rev-vdW-DF2 predicts that fluorite-type ScH₂ [Fm3̄m] has a minimum H-H distance of 2.378 Å, a shortest H-Sc interatomic distance of 2.059 Å and a minimum Sc-Sc distance of 3.363 Å.